DFT results

Cu5V2O10 (P-1), (-111) surface by r2SCAN+U+rVV10 -> surface energy γ 0.7 J/m²
monoclinic As1 Ge3 Te6 (P2₁/m) by r2SCAN+rVV10 -> B0 29 GPa